Within DFT (r2SCAN), the Li₃HTeO₅ (100) surface in P-1 is found to have an E_vac − E_VBM of 6.87 eV.
Within DFT (r2SCAN), the cadmium polonide (110) surface in F-43m is found to have an E_vac − E_VBM of 5.05 eV.
Within DFT (r2SCAN), the cubic potassium metatantalate (100) surface is found to have an E_vac − E_VBM of 4.65 eV.
Within r2SCAN+U+rVV10, the NaMnVO₄ (110) surface in Pnma is found to have an E_vac − E_VBM of 5.58 eV.
the thallium bismuth diselenide (0001) surface in R-3m was studied in r2SCAN+rVV10, where its E_vac − E_VBM equals 4.31 eV.
Within DFT (r2SCAN), the TaNbO₄ (110) surface in I4₁md is found to have an E_vac − E_VBM of 4.93 eV.
the Li₄C₃ (110) surface in C2/m was studied in DFT (r2SCAN), where its E_vac − E_VBM equals 2.29 eV.
the Bi₂Mg₁₀Te₇ (30-2) surface in C2 was studied in r2SCAN+rVV10, where its E_vac − E_VBM equals 5.08 eV.
Within DFT (r2SCAN), the (110) surface of GaTiTaO6 in P-421m is found to have an E_vac − E_VBM of 7.92 eV.
the Ba₂TcO₄ (001) surface in I4/mmm was studied in DFT (r2SCAN), where its E_vac − E_VBM equals 2.20 eV.
the KLa₄AlTi₂O₁₂ (001) surface in P4/mmm was studied in DFT (r2SCAN), where its E_vac − E_VBM equals 5.54 eV.
The (010) surface of BeInAl2SiN5 in Cc was studied in DFT (r2SCAN), where its E_vac − E_VBM equals 5.26 eV.
the alpha-MnMoO4-type chromium(III) vanadate (110) surface in C2/m was studied in r2SCAN+U, where its E_vac − E_VBM equals 6.36 eV.
Within DFT (r2SCAN), the B₆Sb (10-11) surface in R-3m is found to have an E_vac − E_VBM of 5.59 eV.
The (110) surface of K2MgSiO4 in C2221 was studied in DFT (r2SCAN), where its E_vac − E_VBM equals 4.47 eV.
the barium sulphate (210) surface in Pnma was studied in DFT (r2SCAN), where its E_vac − E_VBM equals 7.14 eV.
Within DFT (r2SCAN), the zirconium titanate (001) surface in C2/m is found to have an E_vac − E_VBM of 6.97 eV.
The (010) surface of Ca3TbAlTi3O12 in Pc was studied in DFT (r2SCAN) (remark: 4f levels left out), where its E_vac − E_VBM equals 6.36 eV.
the Cu₄PdO₅ (510) surface in C2/c was studied in DFT (r2SCAN), where its E_vac − E_VBM equals 5.42 eV.
Within DFT (r2SCAN), the GeSiH₂ (210) surface in P2₁3 is found to have an E_vac − E_VBM of 5.01 eV.
Within r2SCAN+rVV10, the (001) surface of Tl5Te2I in I4/mcm is found to have an E_vac − E_VBM of 4.62 eV.
the NaBa₂Fe₃O₇ (100) surface in P-42₁m was studied in r2SCAN+U, where its E_vac − E_VBM equals 3.96 eV.
the bismuth orthophosphate (10-10) surface in P31m was studied in DFT (r2SCAN), where its E_vac − E_VBM equals 6.36 eV.
Within r2SCAN+rVV10, the (10-10) surface of Mg2SiO3(OH)2 in P31m is found to have an E_vac − E_VBM of 6.11 eV.